Crystal; System; Functional; Remark; Principal ⁴⁵Sc hyperfine value (smallest in size) [MHz]; Principal ⁴⁵Sc hyperfine value (middle in size) [MHz]; Principal ⁴⁵Sc hyperfine value (largest in size) [MHz]; Core-polarization part of the isotropic ⁴⁵Sc hyperfine coupling [MHz]
tetragonal GeO₂; Sc_Ge, charge 0, spin 1/2, about Cs symmetry, nucleus: Sc with 6 O at 1.96 to 2.16 Å, part of the defect, 2.16 Å from the atom with the most spin; HSE06 hybrid DFT; transition-metal guests' couplings missed their lab check; -10.8; -11.6; -11.7; 1.17